Calculated properties

At the r2SCAN-D4/SMD//B3LYP-D4 level, the hydrolytic cleavage of the Si-O bond in aqueous Si(CH₃)₂F-OSiH₃ (a cluster representing a low-k OSG dielectric) (+3 explicit H2O, pure H2O, associative) (remark: this method missed its lab check) shows a free energy of intermediate 1 (adduct) at 25 °C with respect to the separated reactants of 86.3 kJ mol⁻¹ and a G_rel of intermediate 2 (adduct, 25 °C, reference: reactants at infinite separation) of 87.0 kJ mol⁻¹.
At the ωB97M-V/SMD//B3LYP-D4 level, aqueous Ga-O scission with H₂O₂ as the etching species (no O-O cleavage, Ga(OH)₂(H₂O)-OGa(OH)₂(H₂O) cluster for Ga₂O₃) (with 3 extra explicit water molecules and 1 M etchant, route where the new group first attaches to the metal) (remark: this method missed its lab check; includes the metal's uptake of water; the metal may hold too few waters; forms with a further bridge, which can be much lower, were left out) shows a free energy of intermediate 1 (bond not yet cleaved, new ligand other than water bound to the metal) at 25 °C with respect to the separated reactants of 3.8 kJ mol⁻¹.